{"formula": "Au₃BiI₆", "sg": "R3", "xc": "G0W0 from r²SCAN (with r²SCAN's spin-orbit coupling added)", "theoretical lowest direct G₀W₀ quasiparticle gap including SOC [eV]": 2.28, "theoretical E_g,dir − E_g (G0W0+SOC) [eV]": 0.10}
{"formula": "F₇TlW", "sg": "R3", "xc": "G0W0 from r²SCAN (with r²SCAN's spin-orbit coupling added)", "theoretical lowest direct G₀W₀ quasiparticle gap including SOC [eV]": 7.02, "theoretical E_g,dir − E_g (G0W0+SOC) [eV]": 0.10}
{"formula": "Lu₂O₆PbSr", "sg": "R3", "xc": "G0W0 from r²SCAN (with r²SCAN's spin-orbit coupling added)", "theoretical lowest direct G₀W₀ quasiparticle gap including SOC [eV]": 3.95, "theoretical E_g,dir − E_g (G0W0+SOC) [eV]": 0.16}
{"formula": "F₆NbRb", "sg": "Fm3̄m", "xc": "G0W0 from r²SCAN (with r²SCAN's spin-orbit coupling added)", "theoretical lowest direct G₀W₀ quasiparticle gap including SOC [eV]": 10.70, "theoretical E_g,dir − E_g (G0W0+SOC) [eV]": 0.00}
{"formula": "bismuthinite (Bi₂S₃)", "xc": "G0W0 from r²SCAN (with r²SCAN's spin-orbit coupling added)", "theoretical lowest direct G₀W₀ quasiparticle gap including SOC [eV]": 1.60, "theoretical E_g,dir − E_g (G0W0+SOC) [eV]": 0.00}
{"formula": "AlBBaO₄", "sg": "P3c1", "xc": "G0W0 from r²SCAN (with r²SCAN's spin-orbit coupling added)", "theoretical lowest direct G₀W₀ quasiparticle gap including SOC [eV]": 7.27, "theoretical E_g,dir − E_g (G0W0+SOC) [eV]": 0.00}
{"formula": "NO₂Tl", "sg": "C2/c", "xc": "G0W0 from r²SCAN (with r²SCAN's spin-orbit coupling added)", "theoretical lowest direct G₀W₀ quasiparticle gap including SOC [eV]": 4.80, "theoretical E_g,dir − E_g (G0W0+SOC) [eV]": 0.24}
{"formula": "Ba₃P₂S₈", "sg": "P3̄m1", "xc": "G0W0 from r²SCAN (with r²SCAN's spin-orbit coupling added)", "theoretical lowest direct G₀W₀ quasiparticle gap including SOC [eV]": 3.74, "theoretical E_g,dir − E_g (G0W0+SOC) [eV]": 0.00}
{"formula": "F₆MgPb₂", "sg": "Fmm2", "xc": "G0W0 from r²SCAN (with r²SCAN's spin-orbit coupling added)", "theoretical lowest direct G₀W₀ quasiparticle gap including SOC [eV]": 7.15, "theoretical E_g,dir − E_g (G0W0+SOC) [eV]": 0.01}
{"formula": "vacancy-ordered double perovskite K2PdCl6", "sg": "Fm-3m", "xc": "G0W0 from r²SCAN (with r²SCAN's spin-orbit coupling added)", "theoretical lowest direct G₀W₀ quasiparticle gap including SOC [eV]": 3.30, "theoretical E_g,dir − E_g (G0W0+SOC) [eV]": 0.04}
{"formula": "BiCsO₂", "sg": "C2/c", "xc": "G0W0 from r²SCAN (with r²SCAN's spin-orbit coupling added)", "theoretical lowest direct G₀W₀ quasiparticle gap including SOC [eV]": 3.98, "theoretical E_g,dir − E_g (G0W0+SOC) [eV]": 0.01}
{"formula": "BiNaO₂", "sg": "C2/c", "xc": "G0W0 from r²SCAN (with r²SCAN's spin-orbit coupling added)", "theoretical lowest direct G₀W₀ quasiparticle gap including SOC [eV]": 2.52, "theoretical E_g,dir − E_g (G0W0+SOC) [eV]": 0.00}
{"formula": "AuF₄Rb", "sg": "I4/mcm", "xc": "G0W0 from r²SCAN (with r²SCAN's spin-orbit coupling added)", "theoretical lowest direct G₀W₀ quasiparticle gap including SOC [eV]": 6.97, "theoretical E_g,dir − E_g (G0W0+SOC) [eV]": 0.00}
{"formula": "palmierite-type Ba₃O₈P₂", "xc": "G0W0 from r²SCAN (with r²SCAN's spin-orbit coupling added)", "theoretical lowest direct G₀W₀ quasiparticle gap including SOC [eV]": 8.37, "theoretical E_g,dir − E_g (G0W0+SOC) [eV]": 0.04}
{"formula": "LiS₂Sb", "sg": "C2/c", "xc": "G0W0 from r²SCAN (with r²SCAN's spin-orbit coupling added)", "theoretical lowest direct G₀W₀ quasiparticle gap including SOC [eV]": 0.96, "theoretical E_g,dir − E_g (G0W0+SOC) [eV]": 0.05}
{"formula": "Li₃O₄Ta", "sg": "Pmn2₁", "xc": "G0W0 from r²SCAN (with r²SCAN's spin-orbit coupling added)", "theoretical lowest direct G₀W₀ quasiparticle gap including SOC [eV]": 8.23, "theoretical E_g,dir − E_g (G0W0+SOC) [eV]": 0.26}